Simulation summary

1. F interstitial defect in a low-density amorphous InGaZnO4 network (5.53 g cm⁻³), fluoride site in the -1 state, F–cation distances 2.20 Å (In), 2.20 Å (In), 2.30 Å (Zn), E_F at the CB edge, w.r.t. ½F2: HSE (remark: a learned potential made the glass; not checked against measurements; one site in one model) E_f (q = -1) -3.20 eV